According to r2SCAN, TaVC [No. 156] has a K0 of 250 GPa.
At the HSE06 level, KGeCl3 [No. 148] shows a theoretical minimum direct band gap of 4.61 eV.
According to r2SCAN, L10 NiPd [No. 123] has an average volume per atom of 13 Å³/atom.
According to r2SCAN+rVV10, Cs2La3YCl14 [No. 11] has a magnetic moment of 0.0 μB per atom.
At the r2SCANh level, Sr3CaTa2O9 [No. 164] shows a theoretical band gap of 4.8 eV.
According to r2SCAN, LiMn4AsSe3 [No. 8] has a ρ of 4.15 g/cm³ and an E_coh of 3.59 eV/atom.
At the r2SCAN+rVV10 level, NaTiVO5 [No. 31] shows a K0 of 59 GPa.
At the a test of r2SCAN's magnetic order (no splitting calculated) level, CuNi2(HPO4)2(OH)2 [No. 14] shows a mean AM spin splitting at the HSE06 level of 0.000 eV.